Compound & System & Functional & Remark & Lower bound on log10 of the ratio of uptake rates, Ru(0001) to HfO2, at 150 °C & Lower bound on log10 of the ratio of uptake rates, Ru(0001) to HfO2, at 250 °C & Lower bound on log10 of the ratio of uptake rates, Ru(0001) to HfO2, at 350 °C & Upper limit of log10 of the uptake rate on Ru(0001) over that on HfO2 at 150 °C & Upper limit of log10 of the uptake rate on Ru(0001) over that on HfO2 at 250 °C & Upper limit of log10 of the uptake rate on Ru(0001) over that on HfO2 at 350 °C \\
\hline
bare Ru(0001) versus amorphous HfO2 with 6.7 OH per nm² & initial uptake of dichlorobis(cyclopentadienyl)hafnium after the inhibitor acetylacetone (enol) (100 Pa; a layer with a one-molecule gap in each cell wherever it stays), precursor at 10 Pa & transition-state theory on optB88-vdW//r2SCAN+rVV10 (no better than guessing on published processes) & r2SCAN+rVV10 missed its lab check on sticking probabilities; first steps on ideal surfaces, not a film's selectivity; one patch of a glass that a learned potential made; the limits are for a further step that takes 1 s or no time; this approach missed its lab check on selectivity; uptake on HfO2 may be too low; uptake on Ru(0001) is rough & 5.9 & 4.2 & 3.4 & 15.4 & 15.3 & 14.9 \\